Calculated properties

| crystal | space group | system | theory | remark | result |
|---|---|---|---|---|---|
| Rh2TaV5 | P-4m2, #115 | (001) plane strained biaxially by -1% | DFT-HSE06 | doubtful: the average over energy may be far from the value at the Fermi level itself, and can even change the other way | density of states within about 0.2 eV of the Fermi energy 0.303 states/eV per atom |
| Au6MgPd | I4/mmm, #139 | (001) plane strained biaxially by -2.4% | DFT-r2SCAN | - | density of states within about 0.2 eV of the Fermi energy 0.269 states/eV per atom; mean biaxial stress (tension positive) -2.846 GPa |
| CoCu2 | P-3m1, #164 | (0001) plane strained biaxially by +3% | DFT-PBEsol | - | density of states within about 0.2 eV of the Fermi energy 0.826 states/eV per atom; average electron speed at the Fermi level 3.751 10⁵ m/s; spin polarization near EF -58.67 %; largest local magnetic moment (spin contribution) 1.555 μB; E_MCA (positive: easy axis, negative: easy plane) 0.028 meV/atom; MAE per unit volume (positive for easy-axis anisotropy) 0.390 MJ/m³ |
| HfN | P-62m, #189 | (0001) plane strained biaxially by +3% | MS2 | - | density of states within about 0.2 eV of the Fermi energy 0.628 states/eV per atom |
| PPb | P-3m1, #164 | - | BEEF-vdW | doubtful: it relaxed to a cell whose proportions differ from the given one's by over 8% | density of states within about 0.2 eV of the Fermi energy 0.567 states/eV per atom; average electron speed at the Fermi level 6.348 10⁵ m/s |
| Al2Au2Li2Sr | R-3m, #166 | with the lattice vectors of SrMg2Au2Al2 | DFT-HSE06 | - | density of states within about 0.2 eV of the Fermi energy 0.415 states/eV per atom; G_VRH 8.79 GPa; VRH-averaged elastic modulus E 23.99 GPa; elastic constant C11 83.05 GPa; elastic constant C12 40.19 GPa; elastic constant C13 17.73 GPa |
| AgNbSi2 | P4/nmm, #129 | - | LAK | - | density of states within about 0.2 eV of the Fermi energy 0.232 states/eV per atom |
| Mg3Pd2Y | P6/mmm, #191 | - | DFT-PBEsol | - | density of states within about 0.2 eV of the Fermi energy 0.575 states/eV per atom; G_VRH 35.79 GPa; VRH-averaged elastic modulus E 92.84 GPa; elastic constant C11 110.1 GPa; elastic constant C12 50.17 GPa; elastic constant C13 56.74 GPa |
| BaPb6Zn | P4/mmm, #123 | with the lattice vectors of BaZnIn6 | DFT-HSE06 | doubtful | density of states within about 0.2 eV of the Fermi energy 0.359 states/eV per atom |
| CuPt-ordered In2AsSb | R3m | at 4 GPa | DFT-HSE06 | - | density of states within about 0.2 eV of the Fermi energy 0.010 states/eV per atom |
| Ni2Se3 | R-3m, #166 | under an applied pressure of 4.5 GPa | r2SCAN+rVV10 | - | density of states within about 0.2 eV of the Fermi energy 0.382 states/eV per atom |
| BeHgGe2N4 | C222 | - | DFT-PBEsol | - | density of states within about 0.2 eV of the Fermi energy 0.158 states/eV per atom |
| BaRh3Sn2 | P6/mmm, #191 | (11-20) plane strained biaxially by -1% | DFT (LDA) | - | density of states within about 0.2 eV of the Fermi energy 0.359 states/eV per atom |
| BaBiF6 | R-3m, #166 | under an applied pressure of 4 GPa | PBEsol+D3 | - | density of states within about 0.2 eV of the Fermi energy 0.414 states/eV per atom |
| Al3CoRu2 | Cmmm, #65 | - | BEEF-vdW | - | density of states within about 0.2 eV of the Fermi energy 0.748 states/eV per atom |
| CuIn2Ni2 | P-3m1, #164 | (0001) plane strained biaxially by -3% | DFT-PBEsol | - | density of states within about 0.2 eV of the Fermi energy 0.572 states/eV per atom; strain energy per atom 20.05 meV/atom; mean biaxial stress (tension positive) -6.480 GPa |